Calculated properties

r2SCAN+rVV10 predicts that CeCl2F2 [I4/mmm] has a field gradient Vzz at Cl of 4.61 10²¹ V/m², an asymmetry η of the gradient at Cl of 0.00, a quadrupole resonance frequency of ³⁵Cl of 4.55 MHz and a quadrupole coupling of ³⁵Cl of 9.11 MHz.
DFT-r2SCAN predicts that LaNiBN [P4/nmm, #129] has a formation energy of -1.04 eV per atom.
r2SCAN with spin-orbit coupling, by independent particles and with the shift to HSE06's gap predicts that Sr4SnTe5 [Imm2, #44] (gap: HSE06, wavelength: 589, thickness: 500) (remark: rough) has an absorption coefficient at 589 nm with spin-orbit coupling of 13.78 per μm.
an optimally tuned hybrid (PBE-based) predicts that β-bismuth monoiodide [C2/m, #12] has a tuned share of exact exchange at short range of 21.8 % and a spread of the Wannier function that it's tuned on of 5.54 Å².